Simulation summary

When CuGaSe2 (I-42d) is measured, the formation enthalpy is -316.6 kJ/mol. Within SevenNet-l3i5 (machine-learned potential), copper gallium diselenide in No. 115 is found to have a ΔE_f of -0.5 eV per atom.
tetragonal yttrium niobate (+2.4% (001) biaxial strain) was studied in r²SCAN, where its strain energy equals 14.24 meV per atom and its avg. in-plane stress (+ = tension) equals 7.286 GPa.